Computed values

| compound | observed | method | result |
|---|---|---|---|
| NiAs-type VP | density 4.7 g/cm³ (NiAs type, 298 K) | DFT (r2SCAN) | ρ 4.86 g/cm^3; energy relative to the most stable decomposition products -65 meV/atom; cohesive energy 4.95 eV per atom; electronic DOS g(E$_{F}$) 0.38 per eV per atom |
| rutile (TiO$_{2}$) | density 4.17 g/cm³ (rutile, given as specific gravity), cohesive energy 6.6 eV per atom (rutile) | DFT (r2SCAN) | ρ 4.25 g/cm^3; energy relative to the most stable decomposition products 14 meV/atom; cohesive energy 6.76 eV per atom |